1. Ta3Sn (space group Pm-3n), V substituting for Sn, 1 in 8: r²SCAN+rVV10+SOC DOS within ~0.4 eV of EF 0.892 states/eV per atom
2. Ni6InGaN (space group F-43m): LAK DOS within ~0.4 eV of EF 0.572 states/eV per atom
3. HfFe6Zn6 (space group C2/m), neutral zinc vacancy (site 3 of 3), 26-atom supercell: HSE06 DOS within ~0.4 eV of EF 0.400 states/eV per atom, spin polarization near the Fermi level -16.56 %, total spin moment per cell 31.1 Bohr magnetons, maximum site-projected spin moment 3.091 Bohr magnetons
4. Ti6Al2N (space group P-3m1), Zn substituting for Al, 1 in 6: optB88-vdW DOS within ~0.4 eV of EF 1.029 states/eV per atom
5. Zr4Zn2In5 (space group P2/m), substitutional mercury on the zinc site, x_Hg = 16.7%: r2SCAN DOS within ~0.4 eV of EF 0.424 states/eV per atom
6. Ba3MgCd3Au4 (space group Cm): PBEsol DOS within ~0.4 eV of EF 0.520 states/eV per atom, excess enthalpy over a mechanical mixture of Immm Ba3Mg4Au4 and Immm Ba3Cd4Au4 -5.846 meV per atom
7. Al8N4P2SbAs (space group Pm): HSE06 DOS within ~0.4 eV of EF 0.122 states/eV per atom
8. Ti3Zn3N (space group Fd-3m), In substituting for Zn (6-fold site), 1 in 12: r2SCAN DOS within ~0.4 eV of EF 0.665 states/eV per atom
9. CaLaGaSi (space group Amm2), substitutional tin on the silicon site, substituted fraction x = 1/7: r²SCAN+rVV10 DOS within ~0.4 eV of EF 0.461 states/eV per atom
10. Zr3Nb3Au2 (space group R32): revTPSS DOS within ~0.4 eV of EF 0.788 states/eV per atom
11. RuRh7Pt4 (space group P-3m1): vdW-DF3-opt1 DOS within ~0.4 eV of EF 1.455 states/eV per atom
12. MgLaRhGe2 (space group I-4m2), substitutional strontium on the lanthanum site, substituted fraction x = 1/5: r2SCAN DOS within ~0.4 eV of EF 0.509 states/eV per atom